[r²SCAN+rVV10] BaRhBi2 in No. 63: degree of elongation of the equilibrium particle shape = 1.04, flatness of the Wulff polyhedron = 1.01, dominant facet family's share of the equilibrium crystal shape (ECS) area = 37 %, ⟨γ⟩_Wulff = 0.74 J m-2, formation energy of a 5 nm nanoparticle = -0.504 eV atom⁻¹, Wulff crystal sphericity = 0.96
[r2SCAN] MgNbPt2 in No. 123: degree of elongation of the equilibrium particle shape = 1, flatness of the Wulff polyhedron = 1.15, ⟨γ⟩_Wulff = 1.90 J m-2, formation energy of a 5 nm nanoparticle = -0.570 eV atom⁻¹, Wulff crystal sphericity = 0.94
[r2SCAN] V12FeGe3 in Pmmm: degree of elongation of the equilibrium particle shape = 1.01, flatness of the Wulff polyhedron = 1.027, ⟨γ⟩_Wulff = 2.45 J m-2, formation energy of a 5 nm nanoparticle = -0.055 eV atom⁻¹, Wulff crystal sphericity = 0.97
[r2SCAN] CeRuAsN in No. 129: degree of elongation of the equilibrium particle shape = 1, flatness of the Wulff polyhedron = 1.57, dominant facet family's share of the equilibrium crystal shape (ECS) area = 31 %, ⟨γ⟩_Wulff = 1.34 J m-2, formation energy of a 5 nm nanoparticle = -0.984 eV atom⁻¹, Wulff crystal sphericity = 0.92